{"compound": "intermetallic Nb₂Ru", "space_group": "I4/mmm, tetragonal", "method": "r²SCAN+rVV10", "near-Fermi-level density of states (DOS, window half-width ≈ 0.2 eV) [states/eV per atom]": 0.863, "Fermi-surface average of v_F [10⁵ m/s]": 4.066}
{"compound": "Au2CdTe2", "space_group": "P21/m", "system": "on the lattice of In2CdTe2", "method": "OFR2", "near-Fermi-level density of states (DOS, window half-width ≈ 0.2 eV) [states/eV per atom]": 0.696}
{"compound": "Cu5Sn", "space_group": "R32", "system": "+2.25% shear strain between [1-100] and [0001]", "method": "r2SCAN", "near-Fermi-level density of states (DOS, window half-width ≈ 0.2 eV) [states/eV per atom]": 0.272, "E(ε) − E(0) [meV per atom]": 1.041, "tangential stress [GPa]": 1.144}
{"compound": "intermetallic ZnRh₇", "space_group": "Fm3̄m, cubic", "method": "HSE12", "remark": "doubtful", "near-Fermi-level density of states (DOS, window half-width ≈ 0.2 eV) [states/eV per atom]": 0.543}
{"compound": "tantalum carbide (TaC)", "space_group": "P6̄2m, hexagonal", "system": "(101̄0) plane strained biaxially by -3%", "method": "r2SCAN", "near-Fermi-level density of states (DOS, window half-width ≈ 0.2 eV) [states/eV per atom]": 0.555, "E(ε) − E(0) [meV per atom]": 21.06, "avg. in-plane stress (+ = tension) [GPa]": -10.65}
{"compound": "intermetallic Hf₅Pt₃", "space_group": "P4̄m2, tetragonal", "system": "using the Ti₅Pt₃ cell parameters", "method": "r2SCAN", "near-Fermi-level density of states (DOS, window half-width ≈ 0.2 eV) [states/eV per atom]": 0.504}
{"compound": "Cu2PbAs2", "space_group": "I-42d", "method": "r2SCAN", "near-Fermi-level density of states (DOS, window half-width ≈ 0.2 eV) [states/eV per atom]": 0.337}
{"compound": "intermetallic NbZn₂In", "space_group": "P4/mmm, tetragonal", "system": "using the NbZn₂Al cell parameters", "method": "optB88-vdW", "near-Fermi-level density of states (DOS, window half-width ≈ 0.2 eV) [states/eV per atom]": 0.215, "Fermi-surface average of v_F [10⁵ m/s]": 7.266}
{"compound": "intermetallic Ta₃Pd", "space_group": "Cmmm, orthorhombic", "system": "external pressure of 8 GPa", "method": "HSE06", "near-Fermi-level density of states (DOS, window half-width ≈ 0.2 eV) [states/eV per atom]": 0.733, "Fermi-surface average of v_F [10⁵ m/s]": 4.970, "shear modulus (VRH average) [GPa]": 55.23, "polycrystalline Young's modulus (Hill) [GPa]": 153.9, "polycrystalline Poisson's ratio ν (Hill average)": 0.393, "aggregate compressional wave velocity V_P [km/s]": 4.379}
{"compound": "intermetallic Ca₂CoZn₂", "space_group": "Immm, orthorhombic", "system": "using the Ca₂PdZn₂ cell parameters", "method": "PBEsol", "near-Fermi-level density of states (DOS, window half-width ≈ 0.2 eV) [states/eV per atom]": 0.799, "spin polarization around the Fermi energy [%]": -16.54, "maximum local spin moment [μB]": 0.408}
{"compound": "Nb3FeCu", "space_group": "Fmmm", "system": "on the lattice of Zr3FeCu", "method": "SOGGA", "near-Fermi-level density of states (DOS, window half-width ≈ 0.2 eV) [states/eV per atom]": 1.295}
{"compound": "2H-TaS2", "space_group": "P63/mmc", "method": "HISS+SOC", "near-Fermi-level density of states (DOS, window half-width ≈ 0.2 eV) [states/eV per atom]": 0.496}
{"compound": "intermetallic MgNbRh₂", "space_group": "Fm3̄m, cubic", "method": "r2SCAN", "near-Fermi-level density of states (DOS, window half-width ≈ 0.2 eV) [states/eV per atom]": 0.772, "Fermi-surface average of v_F [10⁵ m/s]": 2.918, "stiffness matrix element C11 [GPa]": 177.2, "stiffness matrix element C12 [GPa]": 196.7}
{"compound": "GaIn₄As₃Sb₂", "space_group": "Imm2, orthorhombic", "system": "(010) plane strained biaxially by +0.75%", "method": "PBEsol", "near-Fermi-level density of states (DOS, window half-width ≈ 0.2 eV) [states/eV per atom]": 0.545, "E(ε) − E(0) [meV per atom]": 1.088, "avg. in-plane stress (+ = tension) [GPa]": 1.125}
{"compound": "NbAu7", "space_group": "Fm-3m", "method": "PBEsol", "remark": "doubtful: a missing or small moment may come from starting with too little spin, or none", "near-Fermi-level density of states (DOS, window half-width ≈ 0.2 eV) [states/eV per atom]": 1.133}
{"compound": "zirconium tantalum gallium carbide (ZrTaGaC)", "space_group": "P3̄m1, trigonal", "method": "MS1", "near-Fermi-level density of states (DOS, window half-width ≈ 0.2 eV) [states/eV per atom]": 0.272}